Q: What does r2SCAN meta-GGA give for a (110) slab of CsSnS3 (around 7 angstroms thick, outermost sulfur swapped out for selenium)?
A: The conduction band minimum below the vacuum level is 2.98 eV.

Q: What does r²SCAN+rVV10 give for the (11-20) surface plane of KIrF6 [R-3m, no. 166] (film thickness 3.8 Å)?
A: The conduction band minimum below the vacuum level is 6.54 eV.

Q: What does HISS give for the (010) surface of NaLi2AsO4 [Pmn21] (10.4 Å film)?
A: The conduction band minimum below the vacuum level is 1.28 eV.

Q: What does r2SCAN meta-GGA give for the (010) surface plane of In4GaAs4Sb [Imm2, no. 44] (film thickness 8.6 Å)?
A: The conduction band minimum below the vacuum level is 3.97 eV.

Q: What does DFT (PBEsol) give for the (11-20) surface of BaCu2Se2 [P-3m1] (6.3 Å film)?
A: The conduction band minimum below the vacuum level is 2.31 eV.

Q: What does r²SCAN+D3(BJ)-ATM give for the (110) surface plane of CdSnO2 [P21/m, no. 11] (film thickness 8.3 Å)?
A: The conduction band minimum below the vacuum level is 3.45 eV.

Task: estimate the DFT (PBEsol) result for the (010) surface plane of AgZnGaSe3 [Cm, no. 8] (film thickness 6.0 Å).
Answer: conduction band minimum below the vacuum level 4.23 eV

Q: What does mTASK give for the (100) surface plane of BaAu2P4 [Fddd, no. 70] (film thickness 4.9 Å)?
A: The conduction band minimum below the vacuum level is 2.76 eV.